With HSE06 + one-dimensional multiphonon theory, we obtain for the lanthanum-copper pair (La_Hf–Cu_i) in m-HfO2 (M_tot = 1 μ_B at q = +1, M_tot = 0 μ_B at q = 0) (remark: one vibration describes it poorly; other routes probably dominate; such values missed their lab check badly, and real capture can be far faster) a direct NMP electron capture cross section, 300 K, charge state +1 of 2.4e-22 cm², a direct NMP electron capture cross section, 150 K, charge state +1 of 7.6e-23 cm², a direct NMP electron capture cross section, 450 K, charge state +1 of 1.3e-21 cm², an electron trapping coefficient at room temperature via direct multiphonon emission, trap charge state +1 prior to capture of 2.3e-15 cm³/s and a local Arrhenius activation energy of the electron-capture cross-section σn at about 300 K, trap charge +1 before capture of 0.08 eV.
Calculations on a Ga atom (bonded to 4 O; 2.77 Å from the defect) at interstitial H (charge -1; as a hydroxyl; nearest metals Zn at 2.3 Å, Zn at 2.5 Å, Zn at 2.6 Å, Zn at 2.6 Å and Ga at 2.8 Å) in a-Ga-Zn-O (cation ratio Ga:Zn = 1:1) with LAK on r²SCAN geometries (remark: such values missed their lab check; a learned potential made the glass; metals trap two of the electrons; the sign means little, as η is near 1) yield a ⁷¹Ga QCC (C_Q) of -8.3 MHz.
With rev-vdW-DF2, we obtain for NH3 coadsorbed with acac on Mo(321) (acac preadsorbed at 1.8 nm⁻²) (1.67 nm² cell, acac: acetylacetonate) (remark: the layer has a lower arrangement that the search missed) a shortest adsorbate-to-substrate N–Mo bond distance of 2.29 Å and a r(N–H) within the adsorbate of 1.03 Å.
Calculations on the gallium-vacancy pair (Ga_Al–V_N) in wurtzite AlN (charge 0, spin 1/2, about C1 symmetry, nucleus: Al with 3 N at 1.88 to 1.91 Å, 3.09 Å from the atom with the most spin) with HSE06 yield a ²⁷Al quadrupolar coupling constant of 9.13 MHz, an asymmetry of the EFG tensor of 0.55, a ∫(ρ↑ − ρ↓) dV over the atom's Voronoi cell of 0.123 electrons, a spin-up minus spin-down s occupation in the atom's PAW sphere of 0.012 electrons, an atomic p spin population ρp (PAW sphere) of 0.018 electrons and a d-orbital spin population in the atom's PAW sphere of 0.008 electrons.
With r²SCAN+rVV10, we obtain for a loss peak (mostly the O-H stretch of hydrogen-bonded OH bonded to Si; the higher in wavenumber of 2 such) in the infrared difference spectrum (after less before, reacting groups only, field normal to the surface, 20 cm-1 line width) of the step Hf-O-H* + AlMe3 → Hf-O-AlMe2* + CH4 (earlier: HfCl4 binds at O-H and loses Cl as HCl, then H2O replaces the grafted group's Cl with OH, releasing HCl (three times)) on (101) surface of α-cristobalite SiO2 with 4.9 Q³ silanols/nm² (simulation cell of 1.6 nm²) (remark: such values missed their lab check in r2SCAN+rVV10; the product may have lower forms) a harmonic normal-mode frequency of 3359 cm⁻¹.
With optB88-vdW//rev-vdW-DF2, we obtain for the reaction Ir(EtCp)(cod)* → Ir(cyclo[CCH2CH2CHCHCH2CH2CH])(EtCp)* + H* on Ir(211) precovered with 7.7 CO per nm² (1.82 nm² cell, cod: 1,5-cyclooctadiene) (remark: the same calculation in rev-vdW-DF2 missed its lab check on clean surfaces' barriers; the barrier may be too high, as the path starts above the reactants' lowest state; any barrier to entering the layer is left out) an apparent activation barrier, referenced to the gas-phase reactant of -0.26 eV.
Calculations on an O atom (bonded to 2 Ga and 1 Zn; 3.55 Å from the defect) at interstitial H (charge +1; as a hydroxyl; nearest metals Ga at 2.3 Å, Zn at 2.4 Å, Zn at 2.5 Å, Zn at 2.7 Å and Ga at 2.9 Å) in amorphous In-Ga-Zn oxide (In:Ga:Zn = 1:3:2) with LAK on r²SCAN geometries (remark: such values missed their lab check; a learned potential made the glass; includes a lasting rearrangement of the glass) yield an oxygen-17 quadrupolar coupling C_Q of 5.35 MHz.
Calculations on a C atom (bonded to 1 C at 1.64 Å and 3 Si at 1.90 to 1.92 Å; 3.2 Å from the defect's centre; 1.3 Å into the 4H-SiC from the interface at the Si face (0001) of 4H-SiC) at a regular C-C bond with added 2 H (charge +2; 0.1 Å into the 4H-SiC from the interface at the Si face (0001) of 4H-SiC) in a stack of SiO2/4H-SiC stack with (0001) and (000-1) interfaces (model 4) with PBEsol ΔSCF on HSE06 geometries (remark: atoms' shifts narrowly missed their lab check; one small model of the interface; a bond of the stack has broken; the named bond stays whole, and another breaks) yield a C 1s chemical shift relative to the same atom in the absence of the defect of 0.73 eV, an initial-state C 1s binding energy shift relative to the same atom in the defect-free structure of 0.75 eV and a final-state contribution to the C 1s core-level shift relative to the same atom without the defect of -0.02 eV.
Calculations on an O atom (bonded to 3 In; 3.15 Å from the defect) at an O vacancy (charge +2; the missing O was bonded to 3 Ga; nearest metals Ga at 2.0 Å, Ga at 2.1 Å, Ga at 2.2 Å, In at 3.2 Å and Ga at 3.7 Å) in a-In-Ga-O (cation ratio In:Ga = 1:2) with r²SCAN (remark: such values missed their lab check; a learned potential made the glass; includes a lasting rearrangement of the glass) yield an oxygen-17 quadrupolar coupling C_Q of 5.43 MHz and an asymmetry ηQ of the quadrupole coupling tensor of 0.81.
Calculations on gaseous RuH2(SiH3)2(PF3)3 with ωB97X-D3(BJ) yield a permanent dipole moment of 1.11 D.
Calculations on (Sc, F) co-substituted perovskite BaZrO3 (1 Sc on Zr sites and 1 F on O sites per 8 formula units) (most stable configuration found, stress-free, Pm symmetry) with HSE06 on r²SCAN+rVV10 geometries (remark: not checked against measurements; its symmetry isn't settled) yield a calculated electronic band gap of 4.68 eV.
With ωB97M-V/SMD//B3LYP-D4, we obtain for the intermediate in the aqueous cleavage of the Ti-N bond of TiF3-NHTi(OH)3 (a cluster model of the oxidised surface of a nitride of Ti) by F⁻ (3 further explicit waters, etchant at 1 mol/L, a path on which the metal first binds the new group; at this point: with the bond whole and a new group other than water on the metal) a Ti-N Wiberg bond order (bond to the leaving group) of 0.51, an IAO-derived charge of the titanium center of 1.64 e, an IAO partial charge of the leaving nitrogen atom of -0.96 e and a Wiberg bond index of the newly formed Ti–O bond of 0.35.
With r²SCAN, we obtain for interstitial H in the Si3N4/Si(111) interface region (4.1 Å into the Si from interface 2, bonded to 2 Si at charge +1 and to 1 Si at charge -1, EF at the Si VBM, vs. H2 molecules) (remark: one site in one model; its depth differs with its charge; not checked against measurements) an E_f (q = -1) of 2.20 eV.
Calculations on N on O's site near the interface of amorphous HfO2 on amorphous InGaZn4O7 (4.0 Å into the amorphous InGaZn4O7 from interface 2, at a site bonded to 1 Ga + 2 Zn) with HISS (remark: one site in one model; includes a wider rearrangement of the stack; not converged with the cell's size; an unsure charge correction; the same calculation in HSE06 missed its lab check) yield an effective U for charge state +4 of -0.07 eV.
Calculations on an O atom (bonded to 1 Ga and 3 Zn; 2.89 Å from the defect) at interstitial H (charge -1; as H on metal; nearest metals Zn at 1.6 Å, Zn at 1.7 Å, Zn at 2.5 Å, Zn at 3.0 Å and Ga at 3.0 Å) in a-Ga-Zn-O (cation ratio Ga:Zn = 1:5) with r²SCAN (remark: such values missed their lab check; a learned potential made the glass; usually not the lowest form at this charge; includes a lasting rearrangement of the glass) yield an oxygen-17 quadrupolar coupling C_Q of 3.76 MHz and an asymmetry ηQ of the quadrupole coupling tensor of 0.23.
Calculations on an O atom (bonded to 1 Ga and 2 Zn; to 1 In, 1 Ga and 2 Zn without the defect; 2.86 Å from the defect) at an O vacancy holding one H (charge -1; as H on metal; the missing O was bonded to 1 In, 1 Ga and 1 Zn; nearest metals Zn at 1.7 Å, In at 1.9 Å, Ga at 2.3 Å, Ga at 2.6 Å and Ga at 3.1 Å) in InGaZnO4 with an amorphous structure with HSE06 on r²SCAN geometries (remark: such values missed their lab check; a learned potential made the glass; it may ionize in a larger cell; metals trap two of the electrons, and in HSE06 such forms are almost never as stable as charge +1; the sign means little, as η is near 1) yield an oxygen-17 quadrupolar coupling C_Q of 4.53 MHz.